Computed values

Compound & Symmetry & Case & Method & Electron affinity [eV] & experiment \\
\hline
Al2O3(11-20) & R3m, rhombohedral & 7.5 Å slab & DFT-PBE & 3.27 & Al2O3 (amorphous): electron affinity 3 eV \\